DFT results

With PBEsol, we obtain for intragranular diffusion of Pt in bulk Ir (remark: the same calculation in r2SCAN missed its lab check) a vacancy-mediated migration barrier of substitutional Pt on Ir sites, as an Pt–vacancy pair of 2.79 eV.